P-type carriers in Ho₂O₂Se (space group P3̄m1, no. 164) was studied in HSE06, where its S at carrier concentration 1e+18 cm⁻³ and T = 600 K equals 654 μV K⁻¹, its S at carrier concentration 1e+19 cm⁻³ and T = 600 K equals 456 μV K⁻¹, its S at carrier concentration 1e+20 cm⁻³ and T = 600 K equals 261 μV K⁻¹ and its S at carrier concentration 1e+21 cm⁻³ and T = 600 K equals 84 μV K⁻¹.

Within HSE06 + spin-orbit coupling, p-type carriers in MgBeSe₂ (space group I4̄2d, no. 122) is found to have a S at carrier concentration 1e+18 cm⁻³ and T = 600 K of 640 μV K⁻¹, a S at carrier concentration 1e+19 cm⁻³ and T = 600 K of 443 μV K⁻¹, a S at carrier concentration 1e+20 cm⁻³ and T = 600 K of 254 μV K⁻¹ and a S at carrier concentration 1e+21 cm⁻³ and T = 600 K of 105 μV K⁻¹.